Simulation summary

Within PBEsol, Ti2N2O [Cmc21, orthorhombic] ((100)-plane biaxial strain: -3%, cell clamped out of plane) is found to have a directionally averaged hole effective mass (harmonic mean) of 2.360 m₀, a strain energy per atom of 13.40 meV/atom and an average in-plane stress (tensile positive) of -3.326 GPa.
Within r2SCAN, CsKH6SnO6 [R3, rhombohedral] ((0001)-plane biaxial strain: +3%, cell clamped out of plane) (remark: doubtful) is found to have a directionally averaged hole effective mass (harmonic mean) of 4.415 m₀.
ordered Ba0.5Ca0.5TiO3 [R3m, rhombohedral] was studied in optB86b-vdW, where its directionally averaged hole effective mass (harmonic mean) equals 1.229 m₀.
Within rSCAN, Hf3N2O3 [Cmcm, orthorhombic] (pressure: 2 GPa) is found to have a directionally averaged hole effective mass (harmonic mean) of 0.983 m₀.
Within WC, CaAl2ZrO6 [R32, rhombohedral] (pressure: 1.5 GPa) is found to have a directionally averaged hole effective mass (harmonic mean) of 0.965 m₀.
Within r2SCAN, Lu4Ti3O12 [R-3, rhombohedral] (pressure: 8 GPa) is found to have a directionally averaged hole effective mass (harmonic mean) of 0.945 m₀.
Within GLLB-SC, a two-dimensional structure of SnSSe (uniaxial strain of +1.2% parallel to the shortest primitive vector) is found to have a directionally averaged hole effective mass (harmonic mean) of 0.467 m₀.
Within PBE, Pb2SnTiO6 [P4mm] (+1.2% uniaxial strain along [110]) is found to have a directionally averaged hole effective mass (harmonic mean) of 0.635 m₀, a strain energy per atom of 0.876 meV/atom and a uniaxial normal stress (compression negative) of 1.728 GPa.